Q: What does HSE06+BSE give for Li6NBr3 [P-3m1]?
A: The binding energy of the lowest Q = 0 exciton is 0.507 eV, the lowest bright exciton energy is 2.684 eV and the index of refraction n at a wavelength of 589 nm accounting for electron-hole attraction is 2.186.

Task: estimate the PBEsol+U result for ZnCaOTe [P6_3mc].
Answer: average volume per atom 21 Å³ per atom